{"formula": "monoclinic zirconia", "sg": "#14", "case": "aluminum replacing zirconium paired with chlorine replacing oxygen (Al_Zr–Cl_O), charge -1, spin 1/2, on the O site with 3 Zr at a mean 2.09 Å, about C1 symmetry, nucleus: Zr with 7 O at 2.07 to 2.27 Å, 3.19 Å from the atom with the most spin", "xc": "hybrid DFT (HSE06)", "remark": "not checked against measurements", "⁹¹Zr quadrupole coupling constant CQ [MHz]": -12.5, "quadrupole asymmetry parameter": 0.54}
{"formula": "HZO (HfZrO4)", "sg": "#7", "case": "tungsten replacing hafnium (W_Hf), polar orthorhombic phase, Hf and Zr in alternate (001) planes, charge -2, spin 1, about C1 symmetry, nucleus: Zr with 7 O at 2.06 to 2.33 Å and 1 W at 2.87 Å, 2.87 Å from the atom with the most spin", "xc": "PBEsol on HSE06 geometries", "remark": "not checked against measurements; this charge is never the stable one", "⁹¹Zr quadrupole coupling constant CQ [MHz]": 27.3}